## MgNiPd2 (P4/mmm)
GGA-PBEsol results
K_0: 153 GPa

## HRhS2 (Pmn21), (010) plane strained biaxially by -2%
BEEF-vdW results
energy relative to the unstrained structure: 6.913 meV atom⁻¹
average in-plane normal stress (+ tensile, − compressive): -3.172 GPa